Calculated properties

Formula, System, Method, Remark, Result
clean anatase TiO₂(101) surface, "C atom (bonded to 3 H and C; one of 4 alike) of intact adsorbed SiH3(NiPr2), areal coverage of 0.86 per square nanometer", r2SCAN ΔSCF on r2SCAN+rVV10 geometries, not checked against measurements, core-level C 1s binding-energy shift (relative to C bonded to 3 H and C in gaseous SiH3(NiPr2)) -0.19 eV; initial-state part of the C 1s shift (relative to C bonded to 3 H and C in gaseous SiH3(NiPr2)) 0.58 eV; final-state (screening) part of the C 1s shift (relative to C bonded to 3 H and C in gaseous SiH3(NiPr2)) -0.77 eV
clean Ta(110) surface, "C atom (in C6H18HfN3; bonded to 3 H and N; C-N 1.47 Å; one of 5 alike) of the adsorbed product of the step Hf(NMe2)4 → Hf(NMe2)3* + NMe2*, areal coverage of 0.81 per square nanometer", RPBE ΔSCF on r2SCAN+rVV10 geometries, not checked against measurements; the product may have lower forms, "core-level C 1s binding-energy shift (relative to C bonded to 3 H and N in gaseous Hf(NMe2)4, a mean over 8 such atoms, after adding the adsorbate-free surface's work function) -0.54 eV"
SiO₂/4H-SiC(11̄00) interface, C atom (bonded to 1 H at 1.09 Å and 3 Si at 1.88 Å; bonded to the added H; 4.0 Å into the 4H-SiC from the interface) at interstitial H (charge +1; 2.9 Å into the 4H-SiC from the interface) in a stack, r2SCAN ΔSCF on HSE06 geometries, atoms' shifts narrowly missed their lab check; one small model of the interface, core-level C 1s binding-energy shift (relative to the same atom without the defect) 0.89 eV
gaseous fluoromethane (CH3F), "C atom (bonded to 3 H and F), single molecule in vacuum", CCSD(T) with a fixed core hole on r2SCAN+rVV10 geometries, -, core-level C 1s binding-energy shift (relative to C bonded to 4 H in gaseous CH4) 2.73 eV
fluorinated m-HfO₂(1̄11) at a coverage of 18.3 F atoms nm⁻², "C atom (bonded to 3 H, and to Hf of the surface) of intact adsorbed AlMe3, areal coverage of 0.76 per square nanometer", HSE06 ΔSCF on r2SCAN+rVV10 geometries, "not checked against measurements; the surface is metastable, as it has a lower form; partly dissociated, with a bond stretched by over 18%; at best metastable, as a reacted form is lower; a bond of the surface opens", core-level C 1s binding-energy shift (relative to C bonded to 3 H and Al in gaseous AlMe3) 0.76 eV
clean W(110) surface, "C atom (bonded to 3 H and N; C-N 1.46 Å; one of 4 alike) of intact adsorbed Sn(NMe2)4, areal coverage of 0.88 per square nanometer", PBEsol ΔSCF on r2SCAN+rVV10 geometries, "not checked against measurements; at best metastable, as a reacted form is lower", "core-level C 1s binding-energy shift (relative to C bonded to 3 H and N in gaseous Sn(NMe2)4, after adding the adsorbate-free surface's work function) -0.88 eV"
clean Pd(111) surface, "C atom (bonded to H and 2 C, and to 2 Pd of the surface) of intact adsorbed Ru(EtCp)2, areal coverage of 0.95 per square nanometer", RPBE ΔSCF on r2SCAN+rVV10 geometries, "not checked against measurements; partly dissociated, with a bond stretched by over 18%", "core-level C 1s binding-energy shift (relative to C bonded to H, 2 C and Ru in gaseous Ru(EtCp)2, 1.43, 1.43 and 2.18 Å from its heavy neighbours, after adding the adsorbate-free surface's work function) -0.50 eV"
Mo(110) with one threefold-site O atom per two top-layer Mo atoms (2×1 periodicity), "C atom (in C6H14N; bonded to 3 H and C; one of 4 alike) of the adsorbed product of the step SiH3(NiPr2) → SiH3* + NiPr2*, areal coverage of 0.89 per square nanometer", RPBE ΔSCF on r2SCAN+rVV10 geometries, not checked against measurements; the product may have lower forms, "core-level C 1s binding-energy shift (relative to C bonded to 3 H and C in gaseous SiH3(NiPr2), after adding the adsorbate-free surface's work function) -1.03 eV"